| Crystal | Case | Theory | Remark | Φ_bare [eV] |
|---|---|---|---|---|
| (110) face of bare tantalum | ordered monolayer of the carboxylic acid C12H24O3 (R-COOH → RCOO* + ½ H2, R = 11-hydroxyundecyl), 4.35 molecules/nm², 1 per cell | optB88-vdW on rev-vdW-DF2 geometries | not checked against measurements; noisy by about 0.05 eV | 4.99 |
| bare Mo(110) | ordered monolayer of the carboxylic acid C8H8O2 (R-COOH → RCOO* + ½ H2, R = benzyl), 3.58 molecules per nm², 1 per cell | optB88-vdW on rev-vdW-DF2 geometries | not checked against measurements; noisy by about 0.05 eV | 4.85 |